Gd3 Mg1 O1 [Pm-3m]
functional: HSE06
remark: not the ground state
near-Fermi-level density of states (DOS, window half-width ≈ 0.2 eV): 0.609 states/eV per atom
DOS spin polarization near EF: -17.58 %
G_Hill: 38.23 GPa
aggregate Young's modulus Y (VRH): 95.94 GPa
elastic tensor component C11: 105.2 GPa
elastic tensor component C12: 45.21 GPa

τ-MnAl [P4/mmm], -0.8% biaxial strain in the (110) plane
functional: r2SCAN+SOC
near-Fermi-level density of states (DOS, window half-width ≈ 0.2 eV): 0.506 states/eV per atom
maximum site-projected spin moment: 2.810 Bohr magnetons
largest magnitude of the atomic orbital moment μL: 0.013 Bohr magnetons
measured: unstrained MnAl (τ, P4/mmm): ordered moment = 1.94 μB (for Mn)